Calculated properties

PBEsol predicts that the band of the skeletal bend at N bonded to two C and Hf (mixed with the skeletal bend at Hf bonded to two N and two O; one mode per cell) at the reacting site before the step O-H* + (O)2Hf(NEtMe)2* → (O)3Hf(NEtMe)* + HNEtMe (earlier: Hf(NEtMe)4 binds at O-H and loses NEtMe as HNEtMe, then the grafted group loses NEtMe as HNEtMe to another O-H) on amorphous SiO2 with 4.1 OH per nm² (1.5 nm² cell) (remark: such values missed their lab check in r2SCAN+rVV10; one small patch, and a learned potential made the glass) has a harmonic vibrational frequency of 422 cm-1.
PBEsol gives grain-boundary diffusion of N along the (11-22)[1-100] symmetric tilt boundary of hcp Ru (remark: the same calculation in r2SCAN missed its lab check) a ΔE_sub of N relative to the most stable N state there of 1.64 eV and an energy of interstitial N above the most favourable N configuration there of 0.00 eV.
r²SCAN predicts that an O atom (bonded to 3 Ga; 2.83 Å from the defect) at an O vacancy (charge +2; the missing O was bonded to 3 Ga; nearest metals Ga at 1.8 Å, Ga at 1.9 Å, Ga at 3.3 Å, Ga at 3.5 Å and Ga at 3.6 Å) in amorphous In-Ga oxide (In:Ga = 1:5) (remark: not checked against measurements; a learned potential made the glass; includes a lasting rearrangement of the glass; without the cell's charged background, about 0.2 eV higher per unit of positive charge; with the core hole its sign may differ) has an initial-state ΔBE(O 1s) vs. the O mean in the defect-free film of 0.52 eV and an initial-state O 1s core-level binding energy shift relative to the same atom in the defect-free structure of 0.15 eV.
PW6B95-D3(BJ) on a saddle from the learned potential OrbMol-v2 gives the gas-phase ligand exchange Mo(CH2CHCH2)Cp(CO)2 + SiH2I2 → MoCpI(CO)2 + SiH2ICH2CHCH2 (remark: not checked against measurements; DFT didn't confirm this saddle) an electronic energy change from the separated reactants to the transition structure on the singlet potential energy surface of 100.3 kJ mol⁻¹.
PBEsol predicts that Ca_i diffusion in zinc-blende AsB (path: the lowest for long-range travel, charge +2) (remark: not checked against measurements) has a migration barrier of 2.27 eV, a volume of migration, defined as +∂Em/∂p of 2.9 Å3, a slope of migration energy vs. tensile biaxial strain in the (001) plane of -38 meV/%, a min. dE_m/dε over orientations (uniaxial stress ∥ [110], tensile ε > 0) of -113 meV/% and a maximum strain derivative of the migration barrier over orientations, uniaxial stress along [110] (tensile strain positive) of 76 meV/%.
r²SCAN gives an O atom (bonded to 3 Ga; 2.86 Å from the defect) at interstitial H (charge -1; as a hydroxyl; nearest metals Ga at 2.5 Å, Ga at 2.6 Å, In at 2.6 Å, Ga at 2.8 Å and In at 2.8 Å) in amorphous indium-gallium oxide (1:2 In:Ga) (remark: not checked against measurements; a learned potential made the glass; metals trap two of the electrons, and in HSE06 such forms are almost never as stable as charge +1; includes a lasting rearrangement of the glass; without the cell's charged background, about 0.2 eV higher per unit of positive charge; with the core hole its sign may differ) an initial-state ΔBE(O 1s) vs. the O mean in the defect-free film of 0.08 eV and an initial-state O 1s core-level binding energy shift relative to the same atom in the defect-free structure of 0.07 eV.
r²SCAN predicts that an O atom (neighbours Ga at 1.81 Å (which has 4 O), Zn at 1.97 Å (5 O), In at 2.12 Å (4 O); 3.86 Å from the defect) at interstitial H (charge -1; as H on metal; nearest metals In at 1.8 Å, In at 2.2 Å, Zn at 2.4 Å, Ga at 3.1 Å and Ga at 3.3 Å) in amorphous InGaZnO4 (remark: such values missed their lab check; a learned potential made the glass; usually not the lowest form at this charge; includes a lasting rearrangement of the glass) has an oxygen-17 quadrupolar coupling C_Q of 5.44 MHz and an EFG asymmetry parameter η of 0.39.
transition-state theory on PBEsol with r2SCAN+rVV10's prefactor gives Zn/Mg(0001) (single adatom) (remark: the same calculation in r2SCAN+rVV10 missed its lab check on barriers; only a scale, as the barrier is under 3 kT) a hopping rate per path in the easiest direction at 25 °C of 4.1e+11 s⁻¹, a hopping rate per path in the easiest direction at 100 °C of 5.4e+11 s⁻¹, a hopping rate per path in the easiest direction at 250 °C of 7.4e+11 s⁻¹ and a hopping rate per path in the easiest direction at 400 °C of 8.8e+11 s⁻¹.
HISS gives the C interstitial near the Al2O3/4H-SiC(0001) interface (4.0 Å into the amorphous Al2O3 from interface 2, the C face, (000-1), of 4H-SiC against Al2O3, bonded to 1 Al + 2 O at charge +2, bonded to 5 Al at charge -4, Fermi level at the VBM of 4H-SiC, against graphite) (remark: one site in one model; includes a wider rearrangement of the stack; not converged with the cell's size; not checked against measurements) an E_form(q = -2) of 9.02 eV.
TASK on r2SCAN geometries predicts that InGaZnO4 (R3m) with W on 4% of the Zn sites (4.9×10²⁰ cm⁻³) (crystal with Ga and Zn in separate layers, periodic array of neutral dopants, at the undoped r2SCAN lattice, site symmetry 3m, no spin-orbit coupling) (remark: not checked against measurements) has an EF − EC of 1.042 eV.
r2SCAN+rVV10//rev-vdW-DF2 gives the reaction Rh(acac)(cod)* → Rh(CH3C(O)CHC(CH2)O)(cod)* + H* on Rh(211) precovered with 11.2 H per nm² (1.78 nm² cell, acac: acetylacetonate, cod: 1,5-cyclooctadiene) (remark: the same calculation in rev-vdW-DF2 missed its lab check on clean surfaces' barriers; the clean surface was searched harder than the layer; the slab's lower magnetic state isn't used; it binds differently on the clean surface) a change in apparent activation energy relative to the clean surface, both measured from the gas phase of 1.41 eV.
r²SCAN predicts that a Ga atom (bonded to 4 O; 3.76 Å from the defect) at an O vacancy with one H 3.0 Å away (charge +1; as H on metal; the missing O was bonded to 2 In and 2 Ga; the metals nearest to the vacant site are In at 2.2 Å, Ga at 2.4 Å, Ga at 2.4 Å, In at 2.8 Å and Ga at 3.4 Å) in amorphous indium-gallium oxide (1:1 In:Ga) (remark: not checked against measurements; a learned potential made the glass; without the cell's charged background, about 0.2 eV higher per unit of positive charge; with the core hole its sign may differ) has an initial-state ΔBE(Ga 1s) vs. the Ga mean in the defect-free film of -0.19 eV and an initial-state Ga 1s core-level binding energy shift relative to the same atom in the defect-free structure of -0.13 eV.
r2SCAN with semicore states predicts that an In atom (bonded to 6 O at 2.10 to 2.37 Å) in amorphous In2O3 (a-In2O3) (pristine, quenched model 5) (remark: such values missed their lab check, which had only other elements; a learned potential made the glass; the sign means little, as η is near 1) has a QCC C_Q for In-115 of -206 MHz.
r2SCAN molecular dynamics predicts that one impact of a neutral 50 eV Ar atom on pristine monoclinic HfO2(-111) (polar angle 55° from the surface normal, flight line 1.49 Å from O 0.6 Å down from the top and 0.70 Å from Hf 0.9 Å down from the top, slab temperature 0 K) (remark: one trajectory, not a mean) has a final kinetic energy Ek of the atoms left behind after a 338 fs simulation of 9.53 eV, a potential-energy increase ΔEp in the final frame, at 338 fs of 12.88 eV and an energy transferred to the surrounding solid, modelled by damping, over the full 338 fs trajectory of 11.20 eV.
r²SCAN predicts that an added Mo atom in a-SiBCN (8% H) (net charge +1, mean of the cells) (remark: the glass is a bond-switching model; an electronic state is unsure) has a transition-state strain energy of the glass matrix for migration of 1.93 eV.
PBEsol ΔSCF on r2SCAN+rVV10 geometries gives a Si atom (in Cl3Si; bonded to 3 Cl, and to Pt of the surface) of the adsorbed product of the step SiCl4 → SiCl3* + Cl* on bare Pt(111) (coverage 0.94 per nm²) (remark: its lab check passed, but had no case like this; the program warned about the relaxation's electronic state; the product may have lower forms) a Si 2p3/2 BE (vs. EF, one-point calibration to experiment) of 101.33 eV.